Si on C's site near the interface of nitrided SiO2 on the polar faces of 4H-SiC, 0.4 Å into the 4H-SiC from interface 2, the C face, (000-1), of 4H-SiC against nitrided SiO2, at a site bonded to 1 O + 3 Si | TASK (remark: one site in one model; one charge is only metastable; the same calculation in HSE06 missed its lab check) | trap energy E$_T$ − E$_V$ for the +1/0 transition, with E$_V$ of 4H-SiC -0.03 eV
interstitial H near the interface of Al2O3 on 4H-SiC(0001), 0.2 Å into the amorphous Al2O3 from interface 2, the C face, (000-1), of 4H-SiC against Al2O3, bonded to 1 C at charge +1, bonded to 1 C at charge -1 | TASK (remark: one site in one model; one charge is only metastable; includes a wider rearrangement of the stack; not converged with the cell's size; the same calculation in HSE06 missed its lab check) | trap energy E$_T$ − E$_V$ for the +1/-1 transition, with E$_V$ of 4H-SiC -0.08 eV